First-principles data

Crystal	Symmetry	Case	Functional	Remark	Result
ferroelectric orthorhombic ZrO2	-	substitutional fluorine impurity at the oxygen site (FO), substitutional site 4a, first coordination shell 3 × Zr and 1 × O, average site-to-neighbour distance 2.23 Å	r2SCAN with HSE06 band edges	a further charge may be stable; this method missed its lab check	highest stable charge 1 e; lowest stable charge 0.00 e
Al3Zr	I4/mmm, no. 139	D0_23-ordered, no deviation from stoichiometry	r2SCAN + transition-state theory with r2SCAN vibrations	this method missed its lab check on diffusion in compounds; a lower path may exist	Arrhenius activation energy at 300 °C of the net-transport (not tracer) diffusivity of Al (along c) 2.74 eV; log10 of the net-transport (not tracer) diffusivity of Al in cm²/s at 100 °C (along c) -38.5; log10 of the net-transport (not tracer) diffusivity of Al in cm²/s at 300 °C (along c) -25.6; log10 of the net-transport (not tracer) diffusivity of Al in cm²/s at 400 °C (along c) -22.0; prefactor of the net-transport (not tracer) diffusivity of Al (along c) 0.04 cm²/s; activation volume of the net-transport (not tracer) diffusivity of Al (along c) 1.04 atomic volumes
ferroelectric orthorhombic phase of HfO2 with 12.5% Ce on cation sites, the dopants in a cluster of adjacent sites	-	zero stress, Hf28Ce4O64 supercell, single domain, axis 1 ∥ long axis, axis 3 ∥ P (fluorite reference)	DFT-PBEsol	not checked against measurements	piezoelectric constant d33 -2.5 pm/V; piezoelectric constant d31 -2.3 pm/V; piezoelectric constant d32 -1.8 pm/V; piezoelectric constant d15 -1.8 pm/V; piezoelectric constant d24 7.8 pm/V; piezoelectric constant d33,f of a clamped film (along c) -3.89 pm/V
Si	-	osmium at an interstitial site (Os_{i}), charge -1, spin 1/2, about D2d symmetry, nucleus: Si with 4 Si at 2.35 to 2.36 Å, 4.49 Å from the atom with the most spin, mean of 8 alike	r2SCAN on HSE06 geometries	the isotropic part lacks core polarization	isotropic ²⁹Si hyperfine coupling a -21.6 MHz; axial ²⁹Si hyperfine coupling b (A∥ = a + 2b) -1.38 MHz
unpassivated Mo(110) surface	-	reaction MoO2Cl2 → MoOCl2* + O* (dissociative adsorption), cell cross-section 1.12 nm² parallel to the surface	r2SCAN+rVV10	other bonds change too	Mo-O distance at the transition state (a bond that the reaction breaks) 2.03 Å; lower bound on the transition state's imaginary frequency 20 cm-1
reaction Cu(acac)2* → Cu(CH3C(O)CHC(CH2)O)(acac)* + H* on Al-terminated θ-CuAl2(001) precovered with 1.1 acac per nm²	-	1.83 nm² cell, acac: acetylacetonate	harmonic transition-state theory on r2SCAN+rVV10//rev-vdW-DF2	the same calculation in rev-vdW-DF2 missed its lab check on clean surfaces' barriers; it may split as it lands; may be too fast, as any rise to the separated fragments isn't counted	log10 of the forward rate constant in s⁻¹ (200 °C) 2.6; log10 of the forward rate constant in s⁻¹ (300 °C) 4.2; log10 of the forward rate constant in s⁻¹ (400 °C) 5.4
amorphous oxide with a metal composition of In:Ga:Zn = 2:1:1	-	O atom (bonded to 3 In; to 4 In without the defect; 2.38 Å from the defect) at an O vacancy holding two H (charge +2; as one H on metal and a hydroxyl; the missing O was bonded to 3 In; nearest metals In at 1.9 Å, In at 2.1 Å, In at 2.3 Å, In at 3.1 Å and Ga at 3.3 Å)	HSE06 on r2SCAN geometries	such values missed their lab check; a learned potential made the glass	quadrupole coupling C_Q of ¹⁷O 5.70 MHz
AlHMe2 adsorbed on bare Cu(111)	-	intact molecule, surface coverage 1.14 nm^-2	vdW-DF2	the same calculation in r2SCAN+rVV10 missed its lab check; counts from the monomer, though the vapour can be largely dimers	adsorption energy (negative if bound) -0.78 eV